At the DFT (r2SCAN) level, an In atom (bonded to 5 O; 3.92 Å from the defect) at an O vacancy (charge 0; the missing O was bonded to 2 In and 1 Zn; nearest metals Zn at 1.7 Å, In at 1.9 Å, In at 2.4 Å, Zn at 2.9 Å and Zn at 3.1 Å) in a-InGaZnO₄ obtained at a quenching rate of 270 K ps⁻¹ (remark: such values missed their lab check, which had only other elements; a learned potential made the glass) shows an indium-115 quadrupolar coupling C_Q of -202 MHz and an electric field gradient asymmetry parameter of 0.85.